First-principles data

r²SCAN run on Ga9Lu3Os2 (Immm) finished: bulk modulus B = 121 GPa
RPBE run on Ni2Sc3 (R-3) (remark: −1.00 eV on another face) finished: H adsorption energy (RPBE) = -0.74 eV
r2SCAN+rVV10 run on SbS (P21/c), (100) surface finished: surface energy σ = 0.24 J m-2
RPBE run on Er7Ni2Te2 (Imm2), (011)-oriented surface finished: N adsorption energy (RPBE) = -2.06 eV
r²SCAN run on Ga4Pd6Y (P-6m2), (20-21)-oriented surface finished: surface energy σ = 1.31 J m-2
the study of doping limits (r2SCAN, against HSE06's band edges) run on Ag2GeMgTe4 (I-4) finished: p-type Fermi level limit above Ev = 0.09 eV, n-type pinning energy below the CBM = 0.437 eV
r²SCAN run on HfBe2 (P6/mmm) finished: shear modulus = 111 GPa, Young's modulus of elasticity = 260 GPa
r2SCAN+rVV10 run on AgIn2AsS2 (I-4m2), neutral Ag vacancy, Ag-rich finished: energy of formation = 0.90 eV